We ran DFT-r2SCAN on the Hf4Ca4O11(010) surface (Pm) (top layer a half-occupied layer of Ca2O, then 2 O, from the bulk band edges) and found that its ionization potential is 3.2 eV. When the Ag2Te4O11(010) surface (P-1) (top layer 2 O, then O, from the bulk band edges) is calculated with DFT-r2SCAN, the ionization potential is 6.3 eV.